CsMgI3 [P63/mmc]; PET-OMAD-S (machine-learned potential); mean atomic volume 39.6 A^3/atom